According to transition-state theory on RPBE with r2SCAN+rVV10's prefactor, an isolated Hf adatom at a close-packed step edge of Cu(100) (remark: the same calculation in r2SCAN+rVV10 missed its lab check on barriers; the adatom is metastable, as it's lower once it enters or rearranges the surface; the prefactor is assumed, and may be tenfold off) has a step-down rate per path via exchange with a step-edge atom at 25 °C of 4.5e+08 s⁻¹, a step-down rate per path via exchange with a step-edge atom at 100 °C of 2.4e+09 s⁻¹, a step-down rate per path via exchange with a step-edge atom at 250 °C of 1.6e+10 s⁻¹ and a step-down rate per path via exchange with a step-edge atom at 400 °C of 4.5e+10 s⁻¹.